{"formula": "LuAu₂", "sg": "I4/mmm", "xc": "LDA", "a [angstrom]": 3.578, "c-axis length [angstrom]": 8.753, "observed": "a = 3.623, c = 8.875 Å (MoSi2 type)"}